Computed values

[dielectric-dependent range-separated hybrid r2SCAN] gold adatom on a free-standing trigonal-prismatic (2H) WSe₂ monolayer: stable defect charge q (E_F = midgap) = 0.00 e, maximum stable charge state = 1 e, lowest stable charge state = -1 e